compound, symmetry, method, average distance from the Ag site to its 2 nearest neighbors [Å]
InAg7O4, C2/m, PBEsol, 2.063